First-principles data

We ran DFT (r2SCAN) on CuLa4Pt3 (Pmm2, orthorhombic) and found that its reflectivity at 450 nm is 43 %, its reflectivity at 550 nm is 42 %, its reflectivity at 633 nm is 43 % and its reflectivity at 650 nm is 44 %.
We ran DFT (r2SCAN) on SbSc2Se (P4/mmm, tetragonal) and found that its volume is 23.1 Å³/atom.
When IrPdTi2 (P4/mmm, tetragonal) is calculated with DFT (r2SCAN), the mean Bader atomic volume of titanium is 9.8 Å3, the mean Bader atomic volume of iridium is 22.1 Å3 and the mean Bader atomic volume of palladium is 18.7 Å3.
When Fe3Pt (Pmmm, orthorhombic) is calculated with DFT (r2SCAN), the μ_0M_s is 2.08 T and the spin polarization at the Fermi level is -55 %. When Fe3Pt (Cu3Au (L1_2) type, ordered, Pm-3m) is measured, the saturation moment per atom is 2.2 μB (extrapolated to 0 K, magnetization).
We ran DFT (r2SCAN) on Hf2Pd9In (P4/mmm) and found that its N(EF) including spin-orbit coupling is 0.20 per eV per atom.
We ran DFT (r2SCAN) on Sc2ZrOs3Si3 (Amm2) and found that its avg. Bader charge (Sc) is 1.58 e, its avg. Bader charge (Zr) is 1.67 e, its avg. Bader charge (Os) is -1.30 e and its avg. Bader charge (Si) is -0.31 e.
We ran DFT (r2SCAN) on MgAu2Zn4 (R-3m) and found that its Im ε_inter at ħω = 0.5 eV is 103, its Im ε_inter at ħω = 0.75 eV is 46, its Im ε_inter at ħω = 1 eV is 32, its Im ε_inter at ħω = 1.25 eV is 16, its Im ε_inter at ħω = 1.5 eV is 11 and its Im ε_inter at ħω = 2 eV is 9.2.
We ran r2SCAN+U on CuMgCoF6 (C2/c) and found that its mean Bader atomic volume of copper is 9.1 Å3, its mean Bader atomic volume of magnesium is 4.4 Å3, its mean Bader atomic volume of cobalt is 9.1 Å3 and its mean Bader atomic volume of fluorine is 12.9 Å3.
We ran r2SCAN+U on Br8In2PbU (P-1, triclinic) and found that its n(U 6d) per atom summed over filled states is 2.2, its n(U 5f) per atom summed over filled states is 2.8, its band center ε_5f − E_VBM of occupied U states is -1.23 eV, its n(Br 4p) per atom summed over filled states is 5.3 and its band center ε_4p − E_VBM of occupied Br states is -2.38 eV.
When L12 GaPt3 is calculated with DFT (r2SCAN), the DOS at EF is 0.68 per eV per atom.
When CeIn2Pd3 (Pnma, orthorhombic) is calculated with DFT (r2SCAN), the energy width ΔE of the hyperbolic window is 0.00 eV and the average interband ε₂ between 800 and 2500 nm is 36.
We ran r2SCAN+rVV10 on Ba2LaMnTe5 (Cmc21, orthorhombic) and found that its electron DOS mass mde is 6.1 m₀, its Nc at room temperature is 3.8e+20 per cm³, its separation between the lowest conduction band and the next one of the same spin is 0.00 eV, its hole mass is 1.8 m₀, its density-of-states mass md* for holes is 2.5 m₀ and its effective valence band density of states (300 K) is 1e+20 per cm³.
When BaSrZnS3 (Pnma) is calculated with r2SCAN+rVV10, the nearest-neighbour bond length d(Zn–S) is 2.32 angstrom, the nearest-neighbour bond length d(Sr–S) is 3.04 angstrom and the nearest-neighbour bond length d(Ba–S) is 3.09 angstrom.
We ran DFT (r2SCAN) on Fe2Pd3 (Cmcm, orthorhombic) and found that its DOS at EF is 0.52 per eV per atom.
When CaO8PtV2 (P-3m1, trigonal) is calculated with DFT (r2SCAN), the electron DOS mass mde is 14 m₀, the Nc at room temperature is 1.3e+21 per cm³, the energy offset of the second conduction band from the first is 0.00 eV, the hole mass is 2.1 m₀, the density-of-states mass md* for holes is 4.3 m₀ and the effective valence band density of states (300 K) is 2.3e+20 per cm³.
When RhIr5Ga6 (Cmmm) is calculated with DFT (r2SCAN), the L* is 74, the a* is 1, the CIELAB b* is 0.00 and the CIELAB chroma C* is 1.
When IrLa4Ru (Cmmm, orthorhombic) is calculated with DFT (r2SCAN), the n(Ir 5d) per atom summed over filled states is 8.0 and the centroid of the occupied Ir 5d PDOS (EF = 0) is -2.93 eV.
When Ruddlesden-Popper BaFe2La2O7 is calculated with hybrid DFT (HSE06), the computed minimum direct energy gap is 3.82 eV.
When Ge4La2Pd3Si (P-4m2, tetragonal) is calculated with DFT (r2SCAN), the energy width ΔE of the hyperbolic window is 0.00 eV and the average interband ε₂ between 800 and 2500 nm is 37.
When CoGaMo (I4mm, tetragonal) is calculated with DFT (r2SCAN), the maximum ρλ over the transport axes is 26.1 ×10⁻¹⁶ Ω m².
We ran DFT (r2SCAN) on Cu2PdGe (Fmmm) and found that its maximum ρλ over the transport axes is 13.7 ×10⁻¹⁶ Ω m².
We ran DFT (r2SCAN) on LiCa2ScSe4 (P2/m) and found that its ΔE(VB1–VB2) is 0.00 eV.
When BaGa2Pt (Cmcm, orthorhombic) is calculated with DFT (r2SCAN), the avg. Bader charge (Ba) is 1.24 e, the avg. Bader charge (Pt) is -1.43 e and the avg. Bader charge (Ga) is 0.09 e.
We ran r2SCAN+U on CaCrLaMoO6 (Pc, monoclinic) and found that its pressure coefficient of the band gap dE_g/dP is -2.5 meV/GPa, its computed bandgap volume deformation potential αV is 0.47 eV, its computed volume deformation potential of the minimum direct band gap is 0.61 eV, its relative change in magnetic moment per unit volumetric strain, (dM/M)/(dV/V) is 0.33 and its hydrostatic bulk modulus is 186 GPa.